DFT results

MoCrO5S (space group Pm), sheet, 2 layers; r²SCAN+rVV10 (remark: doubtful); cleavage energy 0.27 J/m2
Al3AgNa2O6 (space group C2/m); r²SCAN+D4; theoretical band gap 2.86 eV
CsRbZrCl6 (space group F-43m); PET-OMat-S (machine-learned potential); energy of formation -2.18 eV/atom
NiRuSi2(001) (space group P21), 13.7 Å slab; DFT-PBEsol; work function 4.43 eV
t-tellurium(10-11), 12.8 Å slab; WC (remark: doubtful: it includes the strain energy of another functional's geometry); surface energy 0.28 J/m2
Au2AgCuLi4O4 (space group Fmm2); SevenNet-0 (machine-learned potential); bulk modulus 61 GPa
K3P (potassium phosphide) (space group P63/mmc), (0001) surface, 20.3 Å slab; DFT-HSE06; theoretical smallest direct gap 0.825 eV
Al5InN2P4 (space group Pm); DFT-PBEsol; energy of formation -0.56 eV/atom
Cu, (001) film, about 11 Å thick, with Al for the outermost Cu; DFT-PBE; mean distance to the nearest neighbour 2.568 Å; height between the outermost atoms 9.383 Å; distance from a replaced site to the nearest atom of the rest of the film 2.659 Å
sphalerite-type cadmium selenide; SevenNet-l3i5 (machine-learned potential); energy of formation -0.63 eV/atom; vs experimental value: CdSe (P63mc): formation enthalpy = -136 kJ/mol
CuO (space group P42/mmc), (101) surface, 12.8 Å film; DFT-PBE; surface energy 0.60 J/m2
ordered Zr0.5Hf0.5SSe (space group P-3m1), Cl atom occupying a S lattice site, substituted fraction x = 1/8; PBE+D3(BJ); lattice constant a 3.667 Å; lattice constant c 11.86 Å; mean distance from the doped site to its 3 nearest neighbours 2.681 Å; change in volume per atom -0.002 %
ZrHf2Se6 (space group C2/m), 2D sheet, number of layers: 1; vdW-DF-C09; theoretical band gap 0.50 eV
Nb2Ti3N5 (space group Immm); DFT-PBEsol; energy of formation -1.67 eV/atom
ZnO (space group R3m), under +1% of biaxial strain in the (111) plane; DFT-PBE; lattice constant a 3.299 Å; lattice constant c 7.935 Å
ordered Sn0.25Si0.75 (space group Cmcm); DFT-PBEsol; density of states within about 0.4 eV of the Fermi level 0.177 states/eV per atom
Al6Co (space group I4/mmm), Mn atom occupying a Co lattice site, substituted fraction x = 1/5; DFT-PBEsol; lattice constant a 2.795 Å; lattice constant c 26.65 Å; mean distance from the doped site to its 8 nearest neighbours 2.452 Å; change in volume per atom 0.658 %
InGa3S4, sheet; DFT-PBE (remark: doubtful: it includes the strain energy of another functional's geometry); energy of formation -0.59 eV/atom
CoRhV2Ge2 (space group Pmn21); DFT-PBEsol; lattice constant a 3.716 Å; lattice constant b 6.032 Å; lattice constant c 7.098 Å; density 8.537 g/cm³; mean distance to the nearest neighbour 2.404 Å; shortest distance between two atoms 2.333 Å
AuGa8Sb (space group C2), neutral Sb-on-Ga antisite (7-fold site), 30-atom cell, from the pure elements; DFT-r2SCAN (remark: doubtful: it includes the strain energy of another functional's geometry); defect formation energy 0.09 eV
Ba2CaWO6 (barium calcium tungstate) (space group I4/m), neutral O vacancy (6-fold site), 30 atoms/cell; DFT-PBEsol (remark: doubtful); net spin moment of the cell 0.308 μB; largest spin moment on one atom 0.028 μB
ZnSnPbSe3 (space group P3m1), neutral Pb vacancy, supercell size: 24 atoms, reference: pure elements; RPBE (remark: doubtful: it includes the strain energy of another functional's geometry); defect formation energy 0.58 eV
ordered TlSe0.5S0.5 (space group Ima2); DFT-PBEsol; highest zone-centre vibration of the computed cell 266.7 cm⁻¹; energy of mixing from TlSe and TlS in the I4/mcm structure 4.075 meV/atom
NiCo2Si6(100) (space group Immm), 3.8 Å slab; DFT-PBE; surface energy 1.52 J/m2
marcasite-type nickel diantimonide(010), 9.5 Å slab; DFT-PBE; mean distance to the nearest neighbour 2.518 Å; distance between the film's outermost nuclei 8.119 Å; shortest distance between two atoms 2.478 Å
ordered In0.5Ga0.5Te (space group P-6m2); MACE-MPA-0+D3(BJ) (machine-learned potential); elastic constant C44 7.48 GPa; Poisson's ratio (Hill average) 0.272
AlPd2(010) (space group Pnma), 6.2 Å slab; DFT-PBE; density of states within about 0.2 eV of the Fermi level 0.463 states/eV per atom
Ag5Cl3Br2 (space group Immm), (100) surface, 5.9 Å film; DFT-PBEsol; ionization energy 5.38 eV
2H-SnS2 (space group P-3m1), sheet, 3 layers; DFT-HSE06; theoretical band gap 2.30 eV; vs experimental value: SnS2 (P-3m1): band gap = 2.27 eV (monolayer)
ordered Sn0.5Ge0.5O2(100) (space group Cmmm), 16.3 Å slab; RPBE; ionization energy 7.71 eV
LiNa2N3O6 (space group Imm2); HSE06@PBE; theoretical band gap 4.18 eV
rhombohedral indium sesquioxide(0001), 9.7 Å slab; DFT-PBEsol; mean distance to the nearest neighbour 2.078 Å; distance between the film's outermost nuclei 7.359 Å; shortest distance between two atoms 1.989 Å